{"formula": "CsLiMgS2", "sg": "C2/m", "case": "P_S (5-fold site), 1 out of 12", "xc": "HSE06", "computed largest gap near E_F [eV]": 1.792, "computed E_gap (HOMO-LUMO) [eV]": 1.622, "M_tot per cell [Bohr magnetons]": 1, "maximum local spin moment [Bohr magnetons]": 0.506}
{"formula": "ullmannite-type IrSbS", "case": "(0 0 1) facet, 9.0 Å thick film", "xc": "HISS", "computed energy gap [eV]": 1.04}
{"formula": "Pd2Cu3Ag2", "sg": "Cm", "xc": "EAM (force field)", "VRH shear modulus G [GPa]": 33.92, "isotropic Young's modulus in the Voigt–Reuss–Hill (VRH) scheme [GPa]": 94.16, "max. Γ phonon freq. (computed cell) [cm^-1]": 199.7, "mixing energy relative to Pd2Ag5 and Pd2Cu5 in the C2/m structure [meV/atom]": 28.44, "Poisson's ratio ν_H in the Hill approximation": 0.388, "polycrystalline P-wave velocity [km/s]": 4.260}
{"formula": "NpAs", "sg": "Fm-3m", "case": "(001) surface, 5.7 Å film", "xc": "LDA", "net magnetic moment μ [μB/atom]": 1.96}